DFT results

Task: estimate the HSE06 on r2SCAN geometries result for an In atom (bonded to 5 O; 3.89 Å from the defect) at interstitial H (charge -1; as H on metal; nearest metals Ga at 1.6 Å, Ga at 2.5 Å, In at 2.7 Å, Ga at 3.2 Å and Ga at 3.8 Å) in amorphous InGaZnO4 of low density (5.24 g/cm³) (remark: such values missed their lab check, which had only other elements; a learned potential made the glass; usually not the lowest form at this charge).
Answer: ¹¹⁵In NMR quadrupolar coupling parameter C_Q -147 MHz

Q: What does DFT (r2SCAN) give for an O atom (bonded to 4 Zn; 3.84 Å from the defect) at interstitial H (charge +1; as a hydroxyl; nearest metals Zn at 2.4 Å, Zn at 2.4 Å, Zn at 2.4 Å, Zn at 2.5 Å and Zn at 2.5 Å) in amorphous ternary oxide containing indium and zinc in a mole ratio of 1 to 5 (remark: such values missed their lab check; a learned potential made the glass)?
A: The ¹⁷O quadrupolar coupling constant C_Q is 2.73 MHz and the quadrupole asymmetry parameter η is 0.64.

Task: estimate the DFT (r2SCAN) result for hexagonal close-packed Ru(11-20) with one H adsorbate per cell (surface cell area 80 Å²).
Answer: average Ru–H bond length between deposited atoms and the substrate 1.79 Å

Q: What does r2SCAN+rVV10 give for hexafluorobutadiene adsorbed on dried amorphous SiO2, with strained, exposed Si and 1.4 free OH per nm² (coverage 0.69 per nm², reacted: 1 of its C on 1 O, 1 of its C on 1 Si, inserted into a surface bond, and in the surface 1 Si-O bond opened) (remark: this method missed its lab check; one small patch, and a learned potential made the glass; the surface is metastable, as it has a lower form; other products may be lower)?
A: The reactive adsorption energy E_ads vs. gas-phase adsorbate (more negative = stronger binding) is -2.06 eV.

Task: estimate the rev-vdW-DF2 result for O adatom on clean Ir(111) (coverage of 0.98 nm⁻²) (remark: the same calculation in r2SCAN+rVV10 missed its lab check).
Answer: adsorption energy E_ads (negative = exothermic) -4.98 eV and adsorption energy relative to ½ O2 -1.89 eV

Q: What does PBE0-D3(BJ)/SMD//B3LYP-D4 give for the aqueous-phase reaction between S(O)2(OH)(OOH) and Si2H6 forming H2SO4 and SiH3(OSiH3) (1 M undissociated species in pure water, implicit solvent only) (remark: checked against only a few measurements)?
A: The G(products) − G(reactants) at 25 °C is -497.6 kJ mol⁻¹.

Q: What does transition-state theory on optB88-vdW//r2SCAN+rVV10 give for the reaction O-H* + RuCp2 → O-Ru(C5H5)* + CpH (RuCp2 = bis(cyclopentadienyl)ruthenium) on β-phase Si3N4(0001) covered by 6.0 OH and 6.0 NH per nm² (surface cell area 1.50 nm², p = 10 Pa) (remark: not checked against measurements; the slab has a lower form)?
A: The E_a for desorption of the gaseous product (Arrhenius, 250 °C) is 1.38 eV and the log10 of the rate coefficient for desorption of the gaseous product in s⁻¹ at 250 °C is 5.7.

Task: estimate the ωB97M-V//r2SCAN+rVV10 result for CH2F2/m-ZrO2(-111) (clean surface) (molecularly adsorbed at 0.75 per nm²) (remark: not checked against measurements).
Answer: adsorption energy E_ads (negative = exothermic) -0.85 eV